gas-phase dissociative electron attachment e⁻ + ZrF4(py) → ZrF3(py)⁻ (rearranged) + F, py: pyridine by r2SCAN-D4//ωB97X-D3(BJ) (remark: not checked against measurements) -> thermochemical threshold energy at 0 K 4.93 eV
InP [F-43m], in tension along [210], other stresses relaxed by r²SCAN -> transverse strain (along [001], at 1% tensile strain) -0.5 %, transverse strain (along [001], at 2.5% tensile strain) -1.2 %, transverse strain (along [001], at 5% tensile strain) -2.3 %, transverse strain (along [001], at 7.5% tensile strain) -3.6 %, transverse strain (along [001], at 10% tensile strain) -4.9 %, transverse strain (along [001], at 12.5% tensile strain) -6.4 %
hydroxylated α-Al2O3(0001) slab carrying 15.3 bridging OH groups per square nanometer of surface, N atom (bonded to 2 C and Zr; accepting an H bond from O; one of 3 alike) of intact adsorbed Zr(NMe2)4, coverage = 0.73/nm2 by PBEsol ΔSCF on r2SCAN+rVV10 geometries (remark: not checked against measurements) -> core-level N 1s binding-energy shift (relative to N bonded to 2 C and Zr in gaseous Zr(NMe2)4) -0.90 eV
SiH adsorbed on Ir(211) by RPBE//rev-vdW-DF2 (remark: the same calculation in rev-vdW-DF2 missed its lab check) -> formation energy (against SiH4(g) and H2(g)) -2.41 eV
HF-treated Si(111) (starting termination of one H per top Si, uptake of 5.2 HF per nm²), recoil ejection of SiF3 from the surface, T = 0 K, supercell area 1.15 nm², outward normal recoil of the whole SiF3 species, with its Si atom 1.13 Å deeper than the topmost atom and 1 Si–Si bond to the surface by r²SCAN -> length of its Si-Si bond to the surface (before the kick) 2.33 Å, mean Si-F bond length within the group (before the kick) 1.59 Å, total Bader charge of the group (before the kick) -0.44 e
bare (0001) face of ruthenium, reaction Ru(EtCp)2 → C14H17Ru* + H* (by C-H scission; Ru(EtCp)2 = bis(ethylcyclopentadienyl)ruthenium), in-plane cell area 1.01 nm² by r2SCAN+rVV10 (remark: this method missed its lab check on barriers; a higher saddle may lie on the way; crowded by its periodic images) -> transition-state energy (relative to the separated reactants) -2.29 eV
adsorbed CH3CH(CH3)OH on Co(0001) by r2SCAN+rVV10//rev-vdW-DF2 (remark: the same calculation in rev-vdW-DF2 missed its lab check) -> adsorption energy (negative if bound) -0.85 eV, formation energy (against CH4(g), H2O(g) and H2(g)) 1.53 eV
an extra Al atom in amorphous GeO2, charge +2, Fermi level at mid-gap, mean over cells' lowest sites by r2SCAN+rVV10 on r2SCAN geometries (remark: not checked against measurements; a learned potential made the glass) -> solution energy (against bulk Al) -2.93 eV, solution energy (against a free Al atom) -6.67 eV